DFT results

| compound | symmetry | functional | cell length a [angstrom] | c-axis lattice parameter [angstrom] | volumetric mass density [g cm⁻³] | mean nearest-neighbour (NN) spacing [angstrom] |
|---|---|---|---|---|---|---|
| tetragonal CoPtPdNi | P4mm | DFT (PBE) | 2.695 | 7.354 | 13.03 | 2.642 |